DFT results

r2SCAN gives brittle cleavage parallel to the (10-10) crystallographic plane of Zr (space group No. 194) (split where the atomic layer spacing is 1.87 Å) a density of broken bonds of 35.9 per nm² and a longitudinal elastic stiffness along the plane's normal of 153 GPa.

r2SCAN predicts that brittle cleavage parallel to the (310) crystallographic plane of C (space group No. 227) (cut within an atomic layer, leaving some of its atoms on each side) (remark: this cut was chosen for its relaxed work, and a flat one may break fewer bonds) has a density of broken bonds of 30.0 per nm².

r2SCAN gives brittle cleavage parallel to the (111) crystallographic plane of PbS (space group No. 225) (fracture surfaces ending in Pb and S layers respectively, originally 1.73 Å apart) a density of broken bonds of 19.4 per nm² and a longitudinal elastic stiffness along the plane's normal of 85 GPa.

r2SCAN gives brittle cleavage parallel to the (101) crystallographic plane of BaTiO3 (space group No. 99) (tetragonal perovskite, both surfaces O-terminated, interplanar spacing 0.05 Å at the cut) (remark: in r2SCAN the structure is unstable, or nearly so, even before it's strained) a density of broken bonds of 26.4 per nm².